At the r2SCAN level, β-Mg3As2 shows a shear modulus of 26 GPa and a Young's modulus of 69 GPa.

According to HSE06+D3, Zn2TeS in R3m has a formation energy of -0.67 eV per atom.

At the r2SCAN level, Bi2FeS4 (bismuth iron sulfide) in Pnma (remark: without LO-TO splitting) shows a highest zone-center phonon frequency of 335 cm⁻¹.

According to r²SCAN+U, Zn3CoFe8O16 in R3m has a calculated least direct gap of 1.67 eV.

At the r2SCAN level, the La-Y-Mg compound LaYMg4 in F-43m shows a density of 3.33 g/cm³, an energy above competing phases of 14 meV/atom, a cohesive energy of 2.61 eV/atom and a states at Fermi level of 0.98 per eV per atom.

According to r²SCAN+rVV10, CuMg2InSe4 (copper magnesium indium selenide) in I-42m has a density of 4.49 g/cm³, an energy above competing phases of 31 meV/atom and a cohesive energy of 3.63 eV/atom.

At the an optimally tuned hybrid (PBE-based, with a spin-orbit correction) level, TiSn2O6 (titanium tin oxide) in P42/mnm shows a calculated excess of the least direct gap over the band gap, by the optimally tuned hybrid of 0.00 eV.

According to r2SCAN, Sc3ReB7 (scandium rhenium boride) in Cmcm (remark: the magnetic order is undecided) has a largest atomic moment of 0.31 μB, a magnetisation of 0.05 T, a size of the spin polarisation at Fermi level of 34 % and a lead of parallel spins over the best other order of 3 meV per magnetic atom.